Computed values

Q: What does SevenNet-l3i5 (machine-learned potential) give for ordered Sn0.25Ge0.75O2 [C2/m]?
A: The formation enthalpy is -1.58 eV atom⁻¹.

Q: What does PW91 give for a free-standing 2D crystal of Mo3Se5S (strained +0.75% along both in-plane axes) (remark: doubtful)?
A: The CBM depth below vacuum is 4.20 eV.